Calculated properties

Formula & System & Theory & Remark & Energy of solution of Sc from cubic bixbyite Sc2O3, releasing monoclinic HfO2 [eV per Sc] & Vacuum-level step change ΔΔE_vac (doped minus undoped, dopant side minus opposite side) [eV] \\
\hline
a free-standing (101) film of 6 cation layers cut from tetragonal (P42/nmc) Hf0.5Zr0.5O2 & indexed on a 3.6 × 3.6 × 5.2 Å cell, Hf and Zr in alternate planes, bare, doped with 2 Sc for Hf and 1 O vacancy per 45 Å² cell, dopants in the outermost cation layer & PBEsol on r2SCAN+rVV10 geometries & not checked against measurements; the doped film is only metastable & -0.127 & -0.24 \\